DFT results

- orthorhombic Rb2NpF6 (Cmcm, orthorhombic): r²SCAN shifted to the HSE06 gap refractive index at 589 nm (along a) 1.54, refractive index at 589 nm (along b) 1.53, refractive index at 589 nm (along c) 1.51